Simulation summary

compound & case & theory & highest occupied level of the slab relative to the vacuum level after the reaction and removal of any gaseous product [eV] & E_LUMO − E_vac of the slab after reaction, with any gaseous byproduct removed [eV] & shift in the cell's dipole toward the vacuum after the step and purge of any gaseous product, referenced to the pre-step surface [e Å] \\
\hline
α-cristobalite SiO2(101) surface with 4.9 single silanol groups/nm² & reaction O-AlEt2* + H2O2 → O-AlEt(OOH)* + C2H6 (co-reactant's ligand exchange; following O-H* + AlEt3 → O-AlEt2* + C2H6; the grafted Al is bonded to one O and one OH of the surface), 1.63 nm² supercell & r2SCAN+rVV10 & -7.00 & -2.70 & 0.06 \\